Computed values

When the barium aluminum titanium oxide BaAl2TiO6 (#155) is calculated with PBEsol, the harmonic mean of the directional hole effective masses is 0.978 m_0.
When Ge3Si5 (Cm) is calculated with LDA, the harmonic mean of the directional hole effective masses is 0.147 m_0.